r²SCAN ΔSCF on r²SCAN+rVV10 geometries gives a C atom (in C9H21HfO3; bonded to 3 H and C; one of 6 alike) of the adsorbed product of the step O-H* + Hf(OiPr)4 → O-Hf(OiPr)3* + iPrOH on hydroxylated m-HfO₂(-111) with terminal and bridging OH coverages of 2.3 and 2.3 nm⁻² (coverage 0.76 per nm²) (remark: not checked against measurements; the product may have lower forms) a core-level C 1s binding-energy shift (relative to C bonded to 3 H and C in gaseous Hf(OiPr)4) of -0.25 eV, an initial-state part of the C 1s shift (relative to C bonded to 3 H and C in gaseous Hf(OiPr)4) of 0.71 eV and a final-state (screening) part of the C 1s shift (relative to C bonded to 3 H and C in gaseous Hf(OiPr)4) of -0.96 eV.
PBEsol ΔSCF on r²SCAN+rVV10 geometries gives a C atom (bonded to 3 H and C; C-C 1.52 Å; one of 2 alike) of intact adsorbed Hf(NEtMe)4 on a-SiO₂ with OH coverage of 4.1 nm⁻² (coverage 0.69 per nm²) (remark: not checked against measurements; one small patch, and a learned potential made the glass; the surface is metastable, as it has a lower form; at best metastable, as a reacted form is lower) a C 1s XPS chemical shift with respect to C bonded to 3 H and one C in gaseous tetrakis(ethylmethylamido)hafnium of -0.34 eV.
PBEsol ΔSCF on r²SCAN+rVV10 geometries predicts that a C atom (bonded to 3 H and C; 2.7 Å above the adsorbate-free surface's top heavy atom) of intact adsorbed Ru(EtCp)2 on O-covered Ir(111) (0.25 ML, fcc sites, 2×2) (coverage 0.98 per nm²) (remark: not checked against measurements; partly dissociated, with a bond stretched by over 18%; the hole is probably overscreened in this small cell) has a core-level C 1s binding-energy shift (relative to C bonded to 3 H and C in gaseous Ru(EtCp)2, after adding the adsorbate-free surface's work function) of 0.00 eV.
RPBE ΔSCF on r²SCAN+rVV10 geometries predicts that a C atom (bonded to H and 2 C; one of 5 alike) of intact adsorbed PhSH on O(2×2)/Ru(0001) surface with hcp-site O at 1/4 ML coverage (coverage 0.99 per nm²) (remark: not checked against measurements; at best metastable, as a reacted form is lower) has a core-level C 1s binding-energy shift (relative to C bonded to H and 2 C in gaseous PhSH, 1.39 and 1.39 Å from its heavy neighbours, after adding the adsorbate-free surface's work function) of -0.89 eV.
HSE06 ΔSCF on r²SCAN+rVV10 geometries gives a C atom (in C4H10AlO; bonded to H, O and 2 C) of the adsorbed product of the step O-H* + AlMe2(OiPr) → O-AlMe(OiPr)* + CH4 on (0001)-oriented α-Al₂O₃ with its surface hydroxylated to 15.3 bridging OH per nm² (coverage 0.73 per nm²) (remark: not checked against measurements; the product may have lower forms) a C 1s core-level shift with respect to C bound to H, O and 2 C in gas-phase dimethylaluminum isopropoxide of -1.46 eV.
PBEsol ΔSCF on r²SCAN+rVV10 geometries predicts that a C atom (in CH3; bonded to 3 H, and to Si of the surface) of reacted CH2 (turned into CH3 (with H from the slab, on Si)) on H/Si(100)-(2×1) (1 ML, one H per dimer atom) (coverage 0.85 per nm²) (remark: not checked against measurements; other products may be lower) has a ΔEB(C 1s) relative to C bound to 4 H in CH₄(g) of -2.06 eV.
HSE06 ΔSCF on r²SCAN geometries predicts that a Si–vacancy defect pair (Si_C–V_C) in 4H-silicon carbide (4H polytype, charge +2, on the C site with 4 Si at 1.89 Å, atom: C with 4 Si at 1.81 to 1.94 Å, 3.1 Å from the defect) (remark: such values missed their lab check) has a C 1s core-level shift relative to the same site in the perfect crystal of 1.10 eV and a C 1s binding energy minus its site-averaged value in the defect-free lattice of 1.08 eV.